DFT results

## Al<sub>3</sub>Zr intermetallic in I4/mmm, Co<sub>Al</sub> center, 4c sublattice of Al, Strukturbericht D0_23
RPBE results
remark: not checked against measurements
E<sub>f</sub> − E<sub>f</sub>,min for Co sites, Al-rich limit bounded by zero native defect formation energy: 0.93 eV
E<sub>f</sub> − E<sub>f</sub>,min for Co sites, Zr-rich limit bounded by zero native defect formation energy: 0.00 eV
relative formation energy of Co (most stable site = 0) at chemical potentials midway between the two limits: 0.00 eV

## amorphous SiO<sub>2</sub> bearing 4.1 OH per nm², with adsorbed InCl<sub>3</sub>, molecularly adsorbed at 0.69 per nm²
rev-vdW-DF2//r2SCAN+rVV10 results
remark: the same calculation in r2SCAN+rVV10 missed its lab check; one small patch, and a learned potential made the glass; counts from the monomer, though the vapour can be largely dimers; the surface is metastable, as it has a lower form
E<sub>ad</sub> (negative values indicate attraction to the surface): -1.20 eV

## freestanding (001)-oriented HfO<sub>2</sub> thin film 6 cation layers thick, cut from the ferroelectric orthorhombic Pca2_1 phase, P<sub>s</sub> along c, 1 × (OH⁻ on the + face, H⁺ on the − face) adsorbed per cell of area 26 Å²
HSE06 on r2SCAN+rVV10 geometries results
remark: this method missed its lab check; sensitive to the arrangement of H; the k-mesh can miss a band edge
ionisation potential from the bulk valence band maximum at the positively polarised face: 7.68 eV
ionization energy from the bulk VBM at the negative polar surface: 7.51 eV

## beta-Si<sub>3</sub>N<sub>4</sub> (0001) with 6.0 OH and 6.0 NH groups per nm², reaction O-H* + Ru(EtCp)2 → O-Ru(EtCp)* + EtCpH (Ru(EtCp)2 = bis(ethylcyclopentadienyl)ruthenium), at a gas pressure of 10 Pa, in a 1.50 nm² simulation cell
transition-state theory on ωB97M-V//r2SCAN+rVV10 results
remark: not checked against measurements; the slab has a lower form
Arrhenius-form activation energy for release of the gaseous product from the surface at 250 °C: 1.15 eV
log10 k in s⁻¹ for the product desorption step at 250 °C: 8.5